DFT results

When Cs3Rb2PuF9 (P-3m1) is calculated with DFT (r2SCAN), the formation energy from the elements is -3.2 eV/atom.